Computed values

Calculations on K2ThSb2O6 (P-3m1) with HSE06 yield a calculated band gap of 4.42 eV.

With HSE06, we obtain for As2 Cs5 Ga1 (R-3m, No. 166) a calculated band gap of 0.00 eV.